α-quartz SiO2 (P3221), interstitial Na, net spin 1 μB at charge 0 and 0 μB at charge -1, in a metastable form at charge 0 | HSE06 (remark: one charge is never the lowest (negative U); such barriers missed their lab check, and real ones can be far lower) | classical electron capture barrier at charge 0 from the configuration coordinate diagram 0.00 eV | Marcus activation energy for electron capture by the defect in charge state 0 0.00 eV | Marcus-theory energy barrier to hole capture, initial charge -1 0.78 eV
nickel disilicide (Fm-3m), $\mathrm{Li_{Ni}}$ | r²SCAN (remark: not checked against measurements) | Ω$_{rel}$ 4.6 Å3 | biaxial strain coefficient of the formation energy, (001) plane, tensile strain positive -28 meV/% | dE_f/dε (uniaxial stress ∥ [100], tensile ε > 0) -8 meV/%
amorphous oxide with a metal composition of In:Ga:Zn = 1:3:6, In atom (bonded to 5 O at 2.11 to 2.24 Å), non-defective cell, melt-quench realization 3 | r²SCAN (remark: such values missed their lab check, which had only other elements; a learned potential made the glass; the sign means little, as η is near 1) | QCC C_Q for In-115 -164 MHz | asymmetry parameter η of the electric field gradient tensor 0.90
the reaction Rh(CH2CHCHCH2)(Cp)* → Rh(CH2CHCHCH2)* + (Cp)* on Rh(211) | RPBE//rev-vdW-DF2 (remark: this method puts whole depositions too far uphill) | Δ$_{r}$E for separately adsorbed species -1.53 eV
free-standing α-Ga$_{2}$O$_{3}$(01-12) thin film (corundum, R-3c, 8 cation layers), Miller indices referred to a 5.0 × 5.0 × 13.4 Å cell, 1 H$_{2}$O adsorbed per 27 Å² surface cell on each side | one-shot HSE06 on r²SCAN+rVV10 orbitals and geometries (remark: this method missed its lab check; sensitive to the arrangement of H; the k-mesh can miss a band edge) | IP (bulk VBM, average of both sides) 7.84 eV
hexagonal boron nitride, $\mathrm{F_{i}}$, each chemical potential set to the energy per atom of the pure element | HSE06 (remark: a lower state may be missing; not checked against measurements) | ΔH$_{f}$ (E$_{F}$ = E$_{VBM}$ + E$_{g}$/2) -1.26 eV | defect charge state q (E$_{F}$ at midgap) -1 e | E$_{form}$ at the VBM (q = 0) 0.64 eV | E$_{form}$ at the VBM (q = -1) 1.50 eV
gaseous BClBr2, name: dibromochloroborane | ωB97X-D3(BJ) | harmonic vibrational frequency of mode 1 of 6 (ascending order) 167 cm^-1 | harmonic vibrational frequency of mode 2 of 6 (ascending order) 198 cm^-1 | harmonic vibrational frequency of mode 3 of 6 (ascending order) 356 cm^-1 | harmonic vibrational frequency of mode 4 of 6 (ascending order) 413 cm^-1 | harmonic vibrational frequency of mode 5 of 6 (ascending order) 863 cm^-1 | harmonic vibrational frequency of mode 6 of 6 (ascending order) 954 cm^-1
NiCp2 adsorbed on Ni-terminated δ-Ni2Si(100) (axes b < a < c) precovered with 6.4 CH3 per nm², 1.57 nm² surface supercell | optB88-vdW//rev-vdW-DF2 (remark: the same calculation in rev-vdW-DF2 missed its lab check on clean surfaces) | adsorption energy (negative values indicate binding) -1.05 eV | change in adsorption energy relative to the clean surface (positive = weaker binding) 0.63 eV
Mo(110) surface with a 1/2 ML (2×1) oxygen overlayer in threefold sites, Zr atom (bonded to 3 N and 5 C, and to 2 O of the surface) of intact adsorbed ZrCp(NMe2)3, surface concentration Γ = 0.89 nm⁻² | PBEsol ΔSCF on r²SCAN+rVV10 geometries (remark: not checked against measurements; at best metastable, as a reacted form is lower; less sure for a transition metal in a compound) | core-level Zr 3d5/2 binding-energy shift (relative to Zr bonded to 3 N and 5 C in gaseous ZrCp(NMe2)3, after adding the adsorbate-free surface's work function) 0.72 eV
gas-phase reaction CrO2Cl2 + HF → CrO2FCl + HCl | transition-state theory on ωB97M-V//PBE0-D3(BJ) (remark: not checked against measurements; the barrier from the reactants' complex may be much higher) | lg(k′/s⁻¹) at 200 °C and 100 Pa coreactant partial pressure, pseudo-first-order -5.3 | lg(k′/s⁻¹) at 300 °C and 100 Pa coreactant partial pressure, pseudo-first-order -3.9 | lg(k′/s⁻¹) at 400 °C and 100 Pa coreactant partial pressure, pseudo-first-order -2.9
hydroxylated α-Al$_{2}$O$_{3}$(0001) termination with 15.3 μ-OH/nm², Si atom (in C4H12NSi; bonded to N and 2 C, and to O of the surface) of the adsorbed product of the step O-H* + SiMe2(NMe2)2 → O-SiMe2(NMe2)* + HNMe2, surface concentration Γ = 0.73 nm⁻² | r²SCAN ΔSCF on r²SCAN+rVV10 geometries (remark: its lab check passed, but had no case like this; the product may have lower forms) | silicon 2p3/2 ionisation energy referred to the adsorbate-free surface's vacuum level after calibration against a single measured line 105.40 eV
a free-standing (110) film of 3 cation layers cut from rutile (P42/mnm) TiO2, bare | HSE06 on r²SCAN+rVV10 geometries (remark: not checked against measurements) | specific surface energy (mean of both faces) 0.84 J m-2 | absolute electrostatic potential energy difference between the vacuum regions on either side of the slab 0.00 eV
wurtzite-phase Al$_{0.67}$Sc$_{0.33}$N(0001) layer between two aluminum (111) contacts held at the same potential, 8 cation planes thick, ordered alloy with zigzag chains of the rarer cation, fcc Al strained to fit the film, abrupt single-domain model, with 1/3 N added for each outermost cation at its top interface | TASK on r²SCAN+rVV10 geometries (remark: not checked against measurements; an electrode reconstructed) | ΔΦ$_{Bn}$ (mean of top and bottom interfaces, up minus down polarization) -0.21 eV
H/Si(111) (H-capped everywhere but the reacting site), band of the rock of SiH3 bonded to Si (2 modes per cell) at the reacting site after the step SiH4(g) → SiH3* + H* (at two neighbouring top atoms (bare Si and bare Si)), 1.2 nm² supercell | rev-vdW-DF2 (remark: not checked against measurements; the product may have lower forms) | IR intensity per cell from the dynamic dipole normal to the surface 0.0 km/mol
Ge at the Σ9 (221)[1-10] symmetric tilt grain boundary in fcc Cu, substituting for Cu 0.5 Å from the boundary plane, one solute atom per 0.77 nm² | r²SCAN (remark: this method missed its lab check) | energy change on moving the solute from a substitutional site in bulk Cu to the segregation site -0.25 eV
reaction BeI⁻(g) → Be(g) + I⁻(g) | ωB97M-V//ωB97X-D3(BJ) (remark: not checked against measurements) | ΔE of dissociation at 0 K 0.70 eV
gaseous Ta(NtBu)Cl3, name: (tert-butylimido)trichlorotantalum | binary-encounter-Bethe (BEB) theory on Hartree-Fock orbitals with an ωB97M-V threshold (remark: not checked against measurements; Hartree-Fock's electronic state may differ from DFT's) | total electron ionization cross section at 10 eV 0.0962 Å² | total electron ionization cross section at 12 eV 0.624 Å² | total electron ionization cross section at 15 eV 2.42 Å² | total electron ionization cross section at 20 eV 8.26 Å² | total electron ionization cross section at 30 eV 16.4 Å² | total electron ionization cross section at 50 eV 23.3 Å²
one In atom on unsupported 1H-MoS$_{2}$ monolayer with three S columns removed around a single ring, where the atom settles on the sheet | r²SCAN+rVV10 (remark: this method missed its lab check) | out-of-plane distance from the centre plane of the sheet 2.70 Å
bare Ru(0001) slab, Cl atom (bonded to Ta) of intact adsorbed TaCl5, surface concentration Γ = 0.99 nm⁻² | r²SCAN+rVV10 | bond distance R(Cl–Ta) 2.36 Å | height above the topmost non-hydrogen atom of the adsorbate-free surface 4.5 Å
polar orthorhombic (Pca21) Hf0.5Zr0.5O2 with Ti on 6.25% of the cation sites, (111) film at -2% biaxial strain, one quasi-random Hf15Zr15Ti2O64 cell, uniform polarization reversal through the tetragonal structure | r²SCAN (remark: the same calculation in r2SCAN+rVV10 missed its lab check; real films switch at far lower fields) | intrinsic coercive field from the maximum slope of the switching path, forward 10.0 MV/cm | intrinsic E$_{c}$ from the steepest slope of the path (backward) 9.0 MV/cm
gaseous MoCp2Br2⁻, doublet, in loosely held pieces, anion of: dibromobis(cyclopentadienyl)molybdenum | r²SCAN-D4//ωB97X-D3(BJ) | electronic energy difference E(quartet) − E(doublet) 0.33 eV
rutile TiO2 with 2 Al for Ti and 1 O vacancy in 16 formula units, lowest arrangement found, (110) film strained 50% of the way to the lattice of MoO2, space group Cm | r²SCAN+rVV10 (remark: not checked against measurements; the rutile cell can't hold a distortion that may lower it; for one orientation of the dopants) | total-energy difference (strained minus stress-free cell) 46.9 meV per formula unit | mean in-plane stress (positive for tension) 0.1 GPa | in-plane film strain due to the basal lattice mismatch (positive if tensile) 3.06 % | c-parameter misfit strain imposed on the film plane (+ tensile, − compressive) -2.72 %
W at the coincidence interface of Ru(0001) with bcc Ta(110), Γ = 1/0.76 atoms/nm², 6:5 interface supercell, twisted by 19.5°, Ta lattice strained 0.2% and -1.8% | PBEsol (remark: the same calculation in r2SCAN missed its lab check; an idealized interface, with no sites tried inside the Ta; the conductor would break within itself first) | Rice-Wang change in work of separation per solute atom, solute on the Ta fracture surface (negative if embrittling) 2.37 eV
NH* on Al/Ru-terminated RuAl(110), 1.01 nm² surface supercell | RPBE//rev-vdW-DF2 (remark: not checked against measurements) | mean formation energy per adsorbate at 12.8 per nm², against NH$_{3}$(g) and H$_{2}$(g) 0.47 eV